Task: estimate the DD-RSH-CAM result for Ca on As's site in alpha-As2Te3 (C2/m) (on the 4i site with 3 Te neighbours at a mean 2.67 Å).
Answer: distance from the Ca atom to its nearest neighbour, Te (charge -1) 3.08 Å and displacement of the Ca atom from the lattice site (charge -1) 0.81 Å